Calculated properties

## (0001) ZnMnO$_{2}$ surface (P3m1)
r²SCAN+U results
remark: may be polar
surface formation energy: 1.4 J/m2

## (11-20) Be$_{7}$BO$_{7}$N surface (P3m1)
r2SCAN meta-GGA results
surface formation energy: 1.6 J/m2

## (11-22) Nb$_{6}$Mn$_{6}$ZnGaSi$_{4}$ surface (P-62m)
r2SCAN meta-GGA results
surface formation energy: 2.0 J/m2

## Bi3ZrIr4O14 (R-3m), (10-11) surface
r2SCAN meta-GGA results
surface formation energy: 1.2 J/m2

## W2Re10C7 (R-3m), (01-12) surface
r2SCAN meta-GGA results
surface formation energy: 3.8 J/m2

## (0 1 -1) Tl$_{4}$Sb$_{4}$TeS$_{7}$ surface (P1)
r²SCAN+rVV10 results
surface formation energy: 0.2 J/m2

## (1 1 2) Ti$_{2}$MoFe$_{6}$ surface (I4$_{1}$/amd)
r2SCAN meta-GGA results
surface formation energy: 2.7 J/m2

## Ca2SnS4 (I-42m), (001) surface
r²SCAN+rVV10 results
surface formation energy: 0.3 J/m2

## Ti4MnAl3 (P4/mmm), (100) surface
r2SCAN meta-GGA results
surface formation energy: 2.0 J/m2

## (1 1 6) LaFe$_{2}$Si$_{2}$ surface (I4/mmm), no spin
GGA-PBEsol results
surface formation energy: 1.9 J/m2

## (1 0 0) Nb$_{5}$MoBiSb surface (Pmm2)
r2SCAN meta-GGA results
surface formation energy: 2.0 J/m2

## (0 1 0) Sn$_{2}$B$_{2}$O$_{7}$ surface (C2/m)
r2SCAN meta-GGA results
surface formation energy: 1.0 J/m2

## Cs8MoAs14S4 (C2), (11-2) surface
r²SCAN+rVV10 results
surface formation energy: 0.2 J/m2

## (10-14) Li$_{3}$In$_{3}$Bi$_{2}$ surface (R-3m)
r2SCAN meta-GGA results
surface formation energy: 0.4 J/m2

## (1 1 1) Pd$_{7}$Te surface (Fm-3m)
r2SCAN meta-GGA results
surface formation energy: 1.2 J/m2

## (11-20) Re$_{3}$Si surface (R-3c)
GGA-PBEsol results
surface formation energy: 2.7 J/m2